First-principles data

## tavorite LiFeSO4F (P-1), Te(S), sublattice concentration 1/4
HSE06 hybrid DFT results
calculated widest gap in the density of states around E_F: 1.173 eV
calculated gap between the highest occupied and lowest unoccupied levels: 1.049 eV
total magnetic moment per cell: 2 Bohr magnetons
largest atomic spin magnetic moment: 4.058 Bohr magnetons

## Zr3GeO8 (I-42m)
B3LYP results
calculated widest gap in the density of states around E_F: 6.093 eV
calculated gap between the highest occupied and lowest unoccupied levels: 6.093 eV